Compound; System; Method; Remark; Result
(111)-oriented silicon in which every top surface atom carries one H atom; etch step (*Si)3Si(OH) + HF(g) → (*Si)2SiF(OH) + *SiH (HF breaking the Si-Si back bond), simulation cell of 1.15 nm²; r2SCAN+rVV10; -; "newly formed Si–F bond distance in the product state 1.62 Å; newly formed Si–H bond distance in the product state 1.49 Å"
OH-functionalized amorphous SiO2 at 4.1 OH/nm²; etch step (*O)3SiF + SF4(g) → (*O)2SiF2 + *OSF3 (SF4 breaking the Si-O back bond), reacting Si: initial d(Si-F) = 1.58 Å, d(Si-O) = 1.60, 1.61, 1.63 Å, 1.60 Å bond broken, 1.45 nm² supercell; r2SCAN+rVV10; "one patch of a glass that a learned potential made; one site of one small amorphous model; the reference surface relaxed to a lower form; the surface is metastable, as it has a lower form"; "newly formed Si–F bond distance in the product state 1.57 Å; newly formed O–S bond distance in the product state 1.70 Å"